Computed values

Q: What does LDA on r2SCAN+rVV10 geometries give for a tetragonal KNbO3(001) thin film (space group P4mm) with iridium (001) top and bottom electrodes shorted together (16-cation-layer film, bottom/top termination NbO2/KO, fcc-Ir strained to the film lattice, abrupt monodomain model, upward polarization obtained by spontaneous switching of the downward state) (remark: the same calculation in HSE06 missed its lab check; sensitive to the k-mesh; a band edge is near the Fermi level in r2SCAN+rVV10, so carriers may spill into the film)?
A: The EC − EF at the interface that the polarisation points away from is 0.11 eV, the φBn at the interface where P points from the film into the electrode is -0.17 eV, the hole Schottky barrier height with polarization pointing away from the interface is 1.42 eV and the hole Schottky barrier height with polarization pointing toward the interface is 1.70 eV.

Q: What does PBEsol on r2SCAN+rVV10 geometries give for a HfO2(001) thin-film capacitor (monoclinic P21/c phase, Rh(110) electrodes, short-circuited) (film of 8 cation layers held to the polar phase's cell, 2-fold axis a along the polar phase's long axis, face-centred cubic Rh in-plane strained to the film, abrupt, single domain) (remark: the same calculation in HSE06 missed its lab check)?
A: The mean electron SBH of the two contacts is 1.44 eV and the (Φp,top + Φp,bottom)/2 is 2.61 eV.